First-principles data

Q: What does r²SCAN+D3(BJ) give for Nb substituting for Hf (next to 4 Se and 2 Te) in Hf3ZrSe5Te3 (P1) (1 in 6)?
A: The cell length a is 3.796 Å, the b-axis lattice constant is 6.607 Å, the c-axis lattice parameter is 13.54 Å, the mean distance between the dopant and its 6 nearest neighbours is 2.708 Å and the relative change in volume per atom is -1.760 %.

Task: estimate the rVV10 result for the point defect Zn_In (6-fold site) in In2HfSe3 (P2_1/m, monoclinic) (1 in 8).
Answer: cell length a 7.970 Å, b-axis lattice constant 3.910 Å, c-axis lattice parameter 10.75 Å, mean distance between the dopant and its 6 nearest neighbours 3.158 Å and relative change in volume per atom -2.140 %

Q: What does r2SCAN meta-GGA give for the point defect Ge_Al (next to 3 P and 1 Sb) in Al5PAsSb3 (R3m, rhombohedral) (1 in 20)?
A: The cell length a is 4.216 Å, the c-axis lattice parameter is 51.37 Å, the mean distance between the dopant and its 4 nearest neighbours is 2.622 Å and the relative change in volume per atom is 0.493 %.

Task: estimate the r2SCAN meta-GGA result for the point defect Nb_Ta (10-fold site) in Ta2RuSi2 (C2/m, monoclinic) (1 in 12).
Answer: cell length a 9.813 Å, b-axis lattice constant 3.833 Å, c-axis lattice parameter 9.070 Å, mean distance between the dopant and its 10 nearest neighbours 2.775 Å and relative change in volume per atom 0.072 %

Q: What does r2SCAN meta-GGA give for Rb2CaMgSb2 (P-4m2, tetragonal)?
A: The cell length a is 5.122 Å and the c-axis lattice parameter is 8.566 Å.

Task: estimate the r2SCAN meta-GGA result for Zn substituting for In in Ti2In (I4/mmm) (1 in 9).
Answer: cell length a 3.290 Å, c-axis lattice parameter 10.06 Å, mean distance between the dopant and its 14 nearest neighbours 3.041 Å and relative change in volume per atom -1.198 %

Q: What does r2SCAN meta-GGA give for the point defect Bi_Sn in Pb5SnS5Se (P3m1, trigonal) (1 in 4)?
A: The cell length a is 4.233 Å, the c-axis lattice parameter is 20.76 Å, the mean distance between the dopant and its 6 nearest neighbours is 2.917 Å and the relative change in volume per atom is 0.154 %.

Task: estimate the r2SCAN meta-GGA result for CrIr7 (Fm-3m, cubic).
Answer: cell length a 7.660 Å

Task: estimate the r2SCAN meta-GGA result for the point defect Sr_Na in NaLi2CrO4 (I-42m, tetragonal) (1 in 4).
Answer: cell length a 5.101 Å, c-axis lattice parameter 6.919 Å, mean distance between the dopant and its 4 nearest neighbours 2.444 Å and relative change in volume per atom 0.422 %

Task: estimate the r²SCAN+D3(BJ) result for the point defect Sb_Sn (site 4 of 4) in Sn4S6SeTe (P3m1, trigonal) (1 in 16).
Answer: cell length a 3.734 Å, c-axis lattice parameter 24.35 Å, mean distance between the dopant and its 6 nearest neighbours 2.660 Å and relative change in volume per atom 0.299 %

Task: estimate the r2SCAN meta-GGA result for Bi2InSe4I (C2/m, monoclinic).
Answer: cell length a 13.33 Å, b-axis lattice constant 4.084 Å and c-axis lattice parameter 10.05 Å

Task: estimate the r2SCAN meta-GGA result for Sr2ZnGa3Al4 (P-4m2).
Answer: cell length a 4.364 Å and c-axis lattice parameter 11.01 Å

Task: estimate the HSE06 hybrid DFT result for Se substituting for I in SrH4O2I2 (C2/m) (1 in 6).
Answer: cell length a 10.98 Å, b-axis lattice constant 9.616 Å, c-axis lattice parameter 4.837 Å, mean distance between the dopant and its 2 nearest neighbours 2.626 Å and relative change in volume per atom -1.560 %

Task: estimate the r²SCAN+D3(BJ) result for SbAs3Te6 (P2_1/m, monoclinic).
Answer: cell length a 12.10 Å, b-axis lattice constant 4.081 Å and c-axis lattice parameter 13.20 Å

Q: What does r2SCAN meta-GGA give for the point defect Se_Bi in Sc2SbBi (Pbcm, orthorhombic) (1 in 8)?
A: The cell length a is 8.374 Å, the b-axis lattice constant is 7.246 Å, the c-axis lattice parameter is 6.962 Å, the mean distance between the dopant and its 6 nearest neighbours is 2.923 Å and the relative change in volume per atom is -1.503 %.

Q: What does GGA-PBEsol give for the point defect Si_B in AlBN2 (C222, orthorhombic) (under +3% of biaxial strain in the (110) plane ({100} on the underlying cubic axes), 25% Si)?
A: The cell length a is 3.990 Å, the b-axis lattice constant is 4.068 Å, the c-axis lattice parameter is 8.470 Å, the mean distance between the dopant and its 4 nearest neighbours is 1.789 Å and the relative change in volume per atom is 3.829 %.

Task: estimate the r2SCAN meta-GGA result for the point defect Mo_Zr in Zr2MnIr2NiAl2 (P-4m2, tetragonal) (1 in 8).
Answer: cell length a 4.364 Å, c-axis lattice parameter 6.234 Å, mean distance between the dopant and its 8 nearest neighbours 2.576 Å and relative change in volume per atom -0.988 %

Task: estimate the r2SCAN meta-GGA result for the point defect Sb_Te (next to 4 Cd) in Cd3Hg2Se2Te3 (Cm, monoclinic) (1 in 9).
Answer: cell length a 7.807 Å, b-axis lattice constant 4.515 Å, c-axis lattice parameter 18.75 Å, mean distance between the dopant and its 4 nearest neighbours 2.754 Å and relative change in volume per atom -0.358 %

Q: What does r2SCAN meta-GGA give for the point defect Ba_Sr (14-fold site) in Sr3CuSn3 (P-1, triclinic) (1 in 12)?
A: The cell length a is 4.880 Å, the b-axis lattice constant is 6.391 Å, the c-axis lattice parameter is 15.14 Å, the mean distance between the dopant and its 14 nearest neighbours is 3.801 Å and the relative change in volume per atom is 1.111 %.

Task: estimate the GGA-PBEsol result for Au substituting for Ag in Co7Ag (P1) (1 in 4).
Answer: cell length a 2.531 Å, b-axis lattice constant 4.362 Å, c-axis lattice parameter 8.514 Å, mean distance between the dopant and its 12 nearest neighbours 2.562 Å and relative change in volume per atom 0.302 %

Task: estimate the r2SCAN meta-GGA result for the point defect Sb_Sn (next to 1 Ge and 3 Sn) in Sn2GeSi (P6_3mc, hexagonal) (1 in 16).
Answer: cell length a 4.265 Å, c-axis lattice parameter 14.26 Å, mean distance between the dopant and its 4 nearest neighbours 2.768 Å and relative change in volume per atom 0.267 %

Task: estimate the GGA-PBEsol result for a vanadium substitutional on Mn in MnTe2 (Pa-3, cubic) (1 in 8).
Answer: cell length a 6.339 Å, mean distance between the dopant and its 6 nearest neighbours 2.690 Å and relative change in volume per atom 2.324 %

Task: estimate the r2SCAN meta-GGA result for HfFeAuSi2 (I-4m2, tetragonal).
Answer: cell length a 3.799 Å, c-axis lattice parameter 10.29 Å, ρ 10.90 g/cc, avg. NN distance r_NN 2.441 Å and average bond length from Fe to its 8 closest atoms 2.536 Å

Task: estimate the r2SCAN meta-GGA result for CaY2Au3 (P4/mmm, tetragonal).
Answer: cell length a 3.590 Å and c-axis lattice parameter 10.84 Å